GaAlP2 (11-20) surface in P3m1, no. 156, 11.7 Å thick layer
functional: revPBE+D3(BJ)
ionization potential: 5.53 eV

BN in P-6m2, sheet, 1 layer
functional: DFT (PBEsol)
ionization potential: 5.91 eV